DFT results

1. orthorhombic CsCrI₃ (space group Pbcn): r2SCAN+U+rVV10 bulk modulus divided by modulus of rigidity 2.67, speed of sound (longitudinal) 2.16 km/s, shear-wave speed cs 1.08 km/s, Debye sound velocity vD 1.21 km/s, ΘD 106 K, κ_min 0.21 W/m·K